Simulation summary

crystal; symmetry; case; theory; remark; result
gallium mononitride; -; point defect Tiᵢ, charge +3, spin 1/2, about Cs symmetry, nucleus: Ga with 4 N at 1.93 to 2.05 Å, 4.2 Å from the atom with the most spin, mean of 2 alike; r2SCAN on HSE06 geometries; -; "⁶⁹Ga quadrupole coupling constant 26.2 MHz; Voronoi spin population of the atom 0.001 electrons"
GeAsSe; Pnna; point defect Si_Se; r2SCAN+rVV10; -; "net atomic charge of Si from Bader analysis, defect charge state +2 0.68 e; net atomic charge of Si from Bader analysis, defect charge state 0 0.48 e; net atomic charge of Si from Bader analysis, defect charge state -1 0.27 e; net atomic charge of Si from Bader analysis, defect charge state -2 0.34 e"
interstitial O atom in the vicinity of the a-Al₂O₃/a-InGaZnO₄ interface; -; 3.9 Å into the amorphous InGaZnO4 from interface 1, bonded to 1 Ga + 2 O at charge +2, bonded to 1 Ga + 2 In at charge -2; HSE06 hybrid DFT; "one site in one model; this method missed its lab check"; defect effective U parameter centered on charge state -1 -0.06 eV
gaseous InMe3(NH3); -; name: amminetrimethylindium; r2SCAN-D4//ωB97X-D3(BJ); not checked against measurements; "vertical ionization energy 8.03 eV; ionization energy (adiabatic) 7.19 eV"
Fd-3m germanium host with boron impurities at 3.12% occupancy of the Ge site (1.4×10²¹ cm⁻³); -; periodically doped with neutral impurities, r2SCAN cell parameters from before doping, excluding SOC, CB edge read at the L point; TASK on r2SCAN geometries; "the same calculation in HSE06 missed its lab check; the band edge that is followed isn't the host's outermost in this method"; calculated energy gap change due to doping, between the band edges of host character -0.079 eV
As + Ta system (two neutral atoms in free space); -; ΔE = E_pair − ΣE_atom, lowest electronic state identified; scalar-relativistic PBE0; not checked against measurements; "interaction energy ΔE_int at 0.35 Å 8308.4 eV; interaction energy ΔE_int at 0.4 Å 5630.8 eV; interaction energy ΔE_int at 0.45 Å 3954.2 eV; interaction energy ΔE_int at 0.5 Å 2844.2 eV; interaction energy ΔE_int at 0.6 Å 1502.0 eV; interaction energy ΔE_int at 0.7 Å 824.2 eV"
Sn interstitial within a freestanding 1T-SnSe₂ monolayer; -; -; rev-vdW-DF2; "depends on the cell's size; a carrier spreads over the cell; the same atoms are lower as another defect; not checked against measurements"; "formation enthalpy of the neutral defect relative to α-Sn 0.33 eV; zero-charge formation energy in Sn-rich growth conditions 0.33 eV; zero-charge formation energy in Se-rich growth conditions 1.14 eV"
gaseous VS⁻; -; triplet, anion of: vanadium monosulfide; PBE0-D3(BJ)//ωB97X-D3(BJ); a ground state's spin is unsure; electronic spin-state splitting E_quintet − E_triplet -0.02 eV
SiHMe3 adsorbed on Si(100)-(2×1), with one H on each dimer atom; -; coverage 0.85 × 10¹⁴ cm⁻², molecular state; HSE06-D3//r2SCAN+rVV10; not checked against measurements; adsorption energy, defined as E(adsorbate/surface) − E(surface) − E(free adsorbate) -0.43 eV
reaction Ti(HN(CH3)2)N* → TiN* + HN(CH3)2* on N/Ti-terminated TiN(100); -; -; RPBE//rev-vdW-DF2; this method puts whole depositions too far uphill; reaction energy for separately adsorbed reactants and products 0.66 eV
(Al, Ta)-codoped t-HfO₂ (P42/nmc) with dopants on 6.25% and 6.25% of cation sites, respectively; -; epitaxially strained to the (001) plane of the polar phase at +2% biaxial strain, in its own lowest-energy orientation, single Hf₂₈Al₂Ta₂O₆₄ SQS; r2SCAN+rVV10; the tetragonal cell is distorted, and is tetragonal only on average; "average Born effective charge of Al 3.27 e; average Born effective charge of Hf 5.15 e; average Born effective charge of Ta 6.23 e; average Born effective charge of O -2.55 e"
heavily fluorine-doped ZnO (P63mc, 2.78% of the oxygen replaced, 1.2×10²¹ dopant atoms/cm³); -; neutral dopants on a regular lattice, r2SCAN cell of the dopant-free crystal; r2SCAN meta-GGA; not checked against measurements; "mean Δa/a0 (free cell) 0.272 %; strain along the c axis if the cell were allowed to relax 0.336 %; lattice strain perpendicular to the c axis upon cell relaxation 0.239 %; solute lattice expansion coefficient (linear strain per solute number density) 2.31 Å³; calculated strain-only band gap change ΔEg on doping -0.013 eV"
cleavage of the Si–N bond of the silicon nitride cluster model Si(NH₂)₂F-NHSiH₃ by HF in aqueous solution; -; 2 added explicit waters, c(etchant) = 1 mol/L, along the associative path; PBE0-D3(BJ)/SMD//B3LYP-D4; "this method missed its lab check; probably overstates the barrier, as another protonated group would leave first; ωB97M-V's Si-N barriers are far below those from measured etch rates"; "Gibbs free energy barrier at 25 °C (largest rise from the reactants or any preceding minimum) 57.2 kJ mol⁻¹; log₁₀(k_TST/s⁻¹) per bond (25 °C, [etchant] = 1 M) 2.8"
monoclinic HfO2; P21/c; interstitial Cu, charge +3, atom: Cu with 4 O at 1.83 Å and 2 Hf at 2.58 Å, part of the defect; r2SCAN meta-GGA; -; ground-state q_Bader(Cu) 1.13 e
pentatungsten trisilicide; I4/mcm; point defect Cl_Si, Wyckoff position 8h, occupied by Si; r2SCAN meta-GGA; not checked against measurements; "ΔEf relative to the most stable Cl site (W-rich limit set by E_f = 0 for a native defect) 0.00 eV; ΔEf relative to the most stable Cl site (Si-rich limit set by E_f = 0 for a native defect) 1.75 eV; relative formation energy of Cl (most stable site = 0) at chemical potentials midway between the two limits 0.81 eV"
uncovered (110) face of molybdenum; -; "surface Mo atom (bonded to 10 Mo, and to S of the adsorbate; level with the adsorbate-free surface's top heavy atom; one of 2 alike) beside the adsorbed product of the step EtSH → SEt* + H* (EtSH dissociates at a bond to H), 0.89 nm⁻² coverage"; PBEsol ΔSCF on r2SCAN+rVV10 geometries; "its lab check passed, but had no case like this; the product may have lower forms"; "Mo 3d5/2 XPS peak position on a Fermi-referenced binding-energy scale calibrated with one measured line 227.70 eV; Mo 3d5/2 core-level shift with respect to the substrate line -0.19 eV"
gas-phase reaction Be(NMe2)2 → Be(NMe2) + NMe2; -; -; r2SCAN-D4//PBE0-D3(BJ); not checked against measurements; ΔH_diss(298 K) of the bond 390.6 kJ mol⁻¹
methylated amorphous SiO₂ with 2.8 Si-CH₃/nm² and 1.4 OH/nm² (model of SiOCH); -; "reaction Ru(tmm)(CO)3 → Ru(tmm)(CO)2* + CO (Ru(tmm)(CO)3 = tricarbonyl(trimethylenemethane)ruthenium) at a full inhibitor layer of benzoic acid (bound by PhCOOH + OH* → C7H5O2* + H2O; 0.7 per nm²), in-plane cell area 1.45 nm²"; r2SCAN+rVV10; "one patch of a glass that a learned potential made; the slab may have a lower form"; "Bader partial charge on the reacting O atom in the transition-state structure -1.67 e; Bader partial charge on the reacting Ru atom in the transition-state structure 0.87 e; Bader partial charge on the reacting C atom in the transition-state structure 1.15 e"
CH₃CH(CH₃)OH* → CH₃CH(CH₃)O* + H* on Rh(111) already carrying 9.9 × 10¹⁴ CO/cm²; -; slab cell with a surface area of 1.01 nm²; harmonic transition-state theory on RPBE//rev-vdW-DF2; may be too fast, as any rise to the separated fragments isn't counted; common logarithm of the reaction probability per surface collision from the gas phase at 300 °C, layer blocking not included -26.8
acid–base equilibrium [Ge(H₂O)₄]²⁺ ⇌ H⁺ + [Ge(OH)(H₂O)₃]⁺ in aqueous medium; -; -; DLPNO-CCSD(T)/CBS//B3LYP-D4 plus ωB97M-V/SMD solvation with no outer waters and a literature proton hydration energy; "the same calculation in ωB97M-V/SMD missed its lab check; the method's mean absolute error on like measurements is 4.4 log units"; −log Ka at 25 °C -8.6
Ba-substituted m-phase ZrO₂ (P21/c) with a Ba cation fraction of 3.12% and a compensating O-vacancy fraction of 1.56%; -; epitaxially strained to the (111) plane of the polar phase at +2% biaxial strain, in its own lowest-energy orientation, single Zr₃₁BaO₆₃ SQS; DFT (PBEsol); not checked against measurements; ΔE relative to the polar Pca2_1 film -15.0 meV per formula unit
rutile TiO2 with 1 Ba for Ti and 2 F for O in 16 formula units; -; lowest arrangement found, stress-free, space group P1, the ideal rutile cell's axes a ≤ b, single domain at 0 K and fixed strain; DFT (PBEsol); "the same calculation in r2SCAN+rVV10 missed its lab check; the rutile cell is partly reconstructed; the rutile cell can't hold a distortion that may lower it; the cell is polar, so this may be a frozen ferroelectric's response; undoped rutile TiO2 comes out much too soft"; "smallest principal component of the static permittivity tensor 56.8; principal static dielectric constant ε2 (ε1 ≤ ε2 ≤ ε3) 83.4; largest eigenvalue of the static dielectric tensor 196"
gaseous SnMe2I2; -; name: diiododimethyltin; binary-encounter-Bethe (BEB) theory on Hartree-Fock orbitals with an ωB97M-V threshold; not checked against measurements; "σ_ion (total, electron impact, 70 eV) 19.7 Å²; σ_ion (total, electron impact, 100 eV) 18.2 Å²; σ_ion (total, electron impact, 200 eV) 13.4 Å²; σ_ion (total, electron impact, 500 eV) 7.45 Å²; σ_ion (total, electron impact, 1000 eV) 4.41 Å²"
aqueous conversion of [AsCl2(OH)2]⁻ (seesaw, singlet) to [AsOCl2]⁻ (trigonal pyramidal, singlet); -; balanced with H2O(l); LC-ωPBE-D3(BJ)/SMD//B3LYP-D4 with no outer waters; not checked against measurements; standard ΔG at 25 °C 16.8 kJ mol⁻¹
K + Zn system (two neutral atoms in free space); -; lowest state found, impact parameter b = 0, vs. Ecm; scalar-relativistic MP2; not checked against measurements; "minimum interatomic separation R_min in a collision at 1 eV 2.490 angstrom; minimum interatomic separation R_min in a collision at 3 eV 2.078 angstrom; minimum interatomic separation R_min in a collision at 10 eV 1.606 angstrom; minimum interatomic separation R_min in a collision at 30 eV 1.271 angstrom; minimum interatomic separation R_min in a collision at 100 eV 0.963 angstrom; minimum interatomic separation R_min in a collision at 300 eV 0.718 angstrom"
low-density a-InGaZnO₄ (5.24 g/cm³) with interstitial O; -; site relaxing to an O–O peroxide dimer in the 0 charge state, with neighbors Ga at 1.93 Å and In at 2.28 Å on one end, Zn at 1.96 Å and In at 2.22 Å on the other; HSE06 hybrid DFT; "a learned potential made the glass; not checked against measurements, and a related check on crystals missed; a single hole may be bound too weakly; one site in one model; a lower form of another sort isn't counted"; effective Hubbard correlation energy U of the defect -0.66 eV
the gas-phase dissociative electron attachment e⁻ + MoCl3I → MoCl2I + Cl⁻; -; -; CCSD(T)//ωB97X-D3(BJ); "not checked against measurements; some of this molecule's thresholds have a large triples correction"; 0 K thermochemical limit for the reaction -0.12 eV
gas-phase reaction In(NEt2)3 → In(NEt2)2 + NEt2; -; -; a collision-limit estimate on r2SCAN-D4//PBE0-D3(BJ); not checked against measurements; "log10 of an upper bound on the high-pressure rate constant in s⁻¹ at 200 °C 0.1; log10 of an upper bound on the high-pressure rate constant in s⁻¹ at 300 °C 3.7; log10 of an upper bound on the high-pressure rate constant in s⁻¹ at 400 °C 6.3"
Al₂O₃(0001) (α phase, clean surface); -; Hf atom (bonded to 4 Cl, and to 3 O of the surface) of intact adsorbed HfCl4, 0.73 nm⁻² coverage; HSE06 ΔSCF on r2SCAN+rVV10 geometries; "not checked against measurements; at best metastable, as a reacted form is lower; less sure for a transition metal in a compound"; Hf 4f7/2 CLS relative to Hf coordinated to 4 Cl in an isolated HfCl₄ molecule -1.42 eV
ordered Hf₀.₅Zr₀.₅O₂; Pc; (V_Hf + V_O) complex, polar orthorhombic polymorph, (001) planes occupied alternately by hafnium and zirconium, defect of net charge -2 at the oxygen position 2.04 to 2.13 Å from 2 Hf and 2.17 Å from 1 Zr; r2SCAN meta-GGA; such values missed their lab check, which had only other elements; "initial-state Zr 3d core-level shift ΔEB with respect to the perfect crystal for the atom at 3.0 Å from the defect centre -0.12 eV; initial-state Zr 3d core-level shift ΔEB with respect to the perfect crystal for the atom at 3.4 Å from the defect centre -0.46 eV; initial-state Zr 3d core-level shift ΔEB with respect to the perfect crystal for the atom at 3.5 Å from the defect centre -0.60 eV; initial-state Zr 3d core-level shift ΔEB with respect to the perfect crystal for the atom at 4.0 Å from the defect centre -0.63 eV"
gas-phase dissociative ionization e⁻ + Hf(NMe2)2(OH) → Hf(NMe2)2 + OH⁺ + 2 e⁻; -; -; B2GP-PLYP-D3(BJ)//ωB97X-D3(BJ); not checked against measurements; 0 K thermochemical limit for the reaction 18.37 eV
amorphous In-Ga oxide (In:Ga = 1:2); -; "H atom (neighbours Ga at 1.55 Å (which has 3 O); nearest O at 2.81 and 2.82 Å) at an O vacancy holding two H (charge +1; as two H on metals; the missing O was bonded to 1 In and 2 Ga; nearest metals Ga at 1.8 Å, In at 2.4 Å, In at 3.1 Å, Ga at 3.3 Å and Ga at 3.4 Å)"; r2SCAN meta-GGA; "a learned potential made the glass; this form is never the stable one in HSE06"; "¹H a_iso 22.5 MHz; smallest-magnitude principal value of the ¹H hyperfine tensor 20.3 MHz; principal hyperfine parameter Aii of ¹H (second largest in magnitude) 20.8 MHz; ¹H A-tensor principal value (largest by absolute value) 26.5 MHz"